Simulation summary

## amorphous indium-zinc oxide (2:1 In:Zn), In atom (bonded to 6 O; 2.59 Å from the defect) at interstitial H (charge +1; as a hydroxyl; nearest metals In at 2.6 Å, In at 2.6 Å, In at 2.9 Å, In at 3.4 Å and In at 3.5 Å)
DFT-r2SCAN results
remark: such values missed their lab check, which had only other elements; a learned potential made the glass
C_Q(¹¹⁵In): -214 MHz
EFG asymmetry parameter η: 0.67

## amorphous InGaZnO_x (In/Ga/Zn molar ratio 2/1/2), In atom (with a share of the trapped electrons; neighbours O at 2.10, 2.14, 2.15 and 2.24 Å; nearest metal Zn at 2.85 Å; 4.5 Å from the defect) at interstitial H (charge -1; as a hydroxyl; nearest metals In at 2.6 Å, Zn at 2.6 Å, Zn at 2.6 Å, In at 2.7 Å and In at 2.8 Å)
LAK on r2SCAN geometries results
remark: such values missed their lab check, which had only other elements; a learned potential made the glass; it may ionize in a larger cell; metals trap two of the electrons, and in HSE06 such forms are almost never as stable as charge +1
C_Q(¹¹⁵In): 248 MHz
EFG asymmetry parameter η: 0.66

## amorphous In-Ga-Zn oxide (In:Ga:Zn = 2:3:1), In atom (bonded to 5 O; to 6 O without the defect; 2.53 Å from the defect) at an O vacancy (charge +2; the missing O was bonded to 2 In and 2 Ga; nearest metals Ga at 2.2 Å, In at 2.4 Å, In at 2.5 Å, Ga at 3.0 Å and Ga at 3.3 Å)
HSE06 on r2SCAN geometries results
remark: such values missed their lab check, which had only other elements; a learned potential made the glass
C_Q(¹¹⁵In): 331 MHz

## amorphous InGaZnO_x (In/Ga/Zn molar ratio 10/1/1), In atom (bonded to 5 O and 1 H; to 5 O without the defect; 2.02 Å from the defect) at two interstitial H from a split H2 (charge 0; as one H on metal and a hydroxyl; the metals nearest to either H are In at 1.9 Å, In at 2.0 Å, In at 2.5 Å, In at 2.6 Å and In at 2.7 Å)
DFT-r2SCAN results
remark: such values missed their lab check, which had only other elements; a learned potential made the glass; the sign means little, as η is near 1
C_Q(¹¹⁵In): 211 MHz
EFG asymmetry parameter η: 0.98

## amorphous InGaZnO_x (In/Ga/Zn molar ratio 3/2/1), In atom (bonded to 5 O and 1 H; to 6 O without the defect; 1.96 Å from the defect) at an O vacancy holding one H (charge +1; as H on metal; the missing O was bonded to 1 In, 2 Ga and 1 Zn; nearest metals Ga at 1.8 Å, In at 2.0 Å, Ga at 2.6 Å, Zn at 3.1 Å and Ga at 3.2 Å)
HSE06 on r2SCAN geometries results
remark: such values missed their lab check, which had only other elements; a learned potential made the glass
C_Q(¹¹⁵In): 208 MHz

## amorphous indium-gallium oxide (2:1 In:Ga), In atom (with a share of the trapped electrons; neighbours O at 2.12, 2.20 and 2.26 Å; nearest metal Ga at 2.88 Å; 1.81 Å from the defect) at an O vacancy (charge 0; the missing O was bonded to 2 In and 2 Ga; nearest metals In at 1.8 Å, Ga at 1.8 Å, In at 2.1 Å, Ga at 2.3 Å and Ga at 3.7 Å)
LAK on r2SCAN geometries results
remark: such values missed their lab check, which had only other elements; a learned potential made the glass
C_Q(¹¹⁵In): -355 MHz
EFG asymmetry parameter η: 0.72

## amorphous InGaZnO_x (In/Ga/Zn molar ratio 3/1/1), In atom (neighbours O at 2.02, 2.08, 2.14 and 2.27 Å; nearest metal In at 3.11 Å; 3.53 Å from the defect) at an O vacancy (charge +2; the missing O was bonded to 2 In and 2 Zn; nearest metals In at 2.0 Å, In at 2.2 Å, Zn at 2.6 Å, Zn at 2.9 Å and Zn at 3.1 Å)
LAK on r2SCAN geometries results
remark: such values missed their lab check, which had only other elements; a learned potential made the glass; includes a lasting rearrangement of the glass; the sign means little, as η is near 1
C_Q(¹¹⁵In): -340 MHz
EFG asymmetry parameter η: 0.97

## amorphous indium-zinc oxide (5:1 In:Zn), In atom (bonded to 6 O; to 5 O without the defect; 3.90 Å from the defect) at an O vacancy holding one H (charge +1; as H on metal; the missing O was bonded to 4 In; nearest metals In at 2.0 Å, In at 2.4 Å, In at 2.4 Å, In at 2.9 Å and In at 3.4 Å)
LAK on r2SCAN geometries results
remark: such values missed their lab check, which had only other elements; a learned potential made the glass
C_Q(¹¹⁵In): 298 MHz

## amorphous form of InGaZnO4, In atom (bonded to 5 O; 3.90 Å from the defect) at an O vacancy holding two H (charge 0; as one H on metal and a hydroxyl; the missing O was bonded to 3 In; nearest metals In at 2.0 Å, In at 2.2 Å, In at 2.3 Å, Zn at 3.0 Å and In at 3.2 Å)
HSE06 on r2SCAN geometries results
remark: such values missed their lab check, which had only other elements; a learned potential made the glass; includes a lasting rearrangement of the glass; the sign means little, as η is near 1
C_Q(¹¹⁵In): 286 MHz

## amorphous indium-zinc oxide (1:2 In:Zn), In atom (bonded to 5 O; 3.58 Å from the defect) at an O vacancy holding one H (charge -1; as H on metal; the missing O was bonded to 1 In and 3 Zn; nearest metals Zn at 1.9 Å, Zn at 2.1 Å, In at 2.3 Å, Zn at 2.4 Å and Zn at 2.8 Å)
HSE06 on r2SCAN geometries results
remark: such values missed their lab check, which had only other elements; a learned potential made the glass; it may ionize in a larger cell; metals trap two of the electrons, and in HSE06 such forms are almost never as stable as charge +1; the sign means little, as η is near 1
C_Q(¹¹⁵In): 174 MHz

## amorphous InGaZnO_x (In/Ga/Zn molar ratio 3/1/2), In atom (bonded to 6 O; 3.92 Å from the defect) (the lower in coupling of 2 such) at interstitial H (charge -1; as H on metal; nearest metals Zn at 1.7 Å, In at 1.9 Å, In at 2.2 Å, In at 2.8 Å and In at 3.2 Å)
LAK on r2SCAN geometries results
remark: such values missed their lab check, which had only other elements; a learned potential made the glass; usually not the lowest form at this charge
C_Q(¹¹⁵In): -293 MHz

## amorphous indium-gallium oxide (1:2 In:Ga), In atom (bonded to 6 O; 3.92 Å from the defect) at an O vacancy holding one H (charge -1; as H on metal; the missing O was bonded to 2 In and 1 Ga; nearest metals In at 1.6 Å, Ga at 1.8 Å, In at 2.5 Å, Ga at 3.1 Å and Ga at 3.3 Å)
LAK on r2SCAN geometries results
remark: such values missed their lab check, which had only other elements; a learned potential made the glass; metals trap two of the electrons, and in HSE06 such forms are almost never as stable as charge +1
C_Q(¹¹⁵In): -157 MHz

## amorphous In-Ga-Zn oxide (In:Ga:Zn = 4:1:1), In atom (bonded to 6 O; 3.73 Å from the defect) at interstitial H (charge -1; as H on metal; nearest metals Zn at 1.7 Å, In at 1.9 Å, In at 3.1 Å, Zn at 3.2 Å and In at 3.2 Å)
DFT-r2SCAN results
remark: such values missed their lab check, which had only other elements; a learned potential made the glass; usually not the lowest form at this charge
C_Q(¹¹⁵In): 114 MHz
EFG asymmetry parameter η: 0.73

## amorphous indium-gallium oxide (3:1 In:Ga), In atom (bonded to 7 O at 2.14 to 2.58 Å), defect-free, melt-quenched sample 5
LAK on r2SCAN geometries results
remark: such values missed their lab check, which had only other elements; a learned potential made the glass
C_Q(¹¹⁵In): 61 MHz

## amorphous InGaZnO_x (In/Ga/Zn molar ratio 2/1/3), In atom (bonded to 6 O; 3.73 Å from the defect) at interstitial H (charge -1; as H on metal; nearest metals Zn at 1.9 Å, In at 1.9 Å, Zn at 2.1 Å, Zn at 2.2 Å and In at 3.4 Å)
HSE06 on r2SCAN geometries results
remark: such values missed their lab check, which had only other elements; a learned potential made the glass; usually not the lowest form at this charge; includes a lasting rearrangement of the glass
C_Q(¹¹⁵In): 226 MHz

## amorphous InGaZnO_x (In/Ga/Zn molar ratio 1/3/6), In atom (bonded to 6 O at 2.09 to 2.53 Å), defect-free, melt-quenched sample 5
r2SCAN with semicore states results
remark: such values missed their lab check, which had only other elements; a learned potential made the glass
C_Q(¹¹⁵In): 297 MHz

## amorphous indium-zinc oxide (1:1 In:Zn), In atom (bonded to 6 O; 2.71 Å from the defect) at interstitial H (charge +1; as a hydroxyl; nearest metals In at 2.6 Å, In at 2.7 Å, In at 2.7 Å, In at 2.8 Å and In at 2.9 Å)
LAK on r2SCAN geometries results
remark: such values missed their lab check, which had only other elements; a learned potential made the glass; the sign means little, as η is near 1
C_Q(¹¹⁵In): -220 MHz

## amorphous InGaZnO_x (In/Ga/Zn molar ratio 5/1/6), In atom (bonded to 5 O and 1 H; to 6 O without the defect; 1.93 Å from the defect) at an O vacancy holding one H (charge +1; as H on metal; the missing O was bonded to 2 In and 2 Zn; nearest metals Zn at 1.7 Å, In at 2.0 Å, In at 2.6 Å, Zn at 2.8 Å and Zn at 3.0 Å)
LAK on r2SCAN geometries results
remark: such values missed their lab check, which had only other elements; a learned potential made the glass
C_Q(¹¹⁵In): -185 MHz